r2SCAN with the coupling to phonons gives tetragonal Pt₇ScGe₂ (I4/mmm) an electronic heat capacity coefficient γel (r2SCAN functional) of 7.28 mJ/(mol K²).

r2SCAN with the coupling to phonons predicts that Sc6Se2S (P21/c) has an electronic heat capacity coefficient γel (r2SCAN functional) of 18.96 mJ/(mol K²).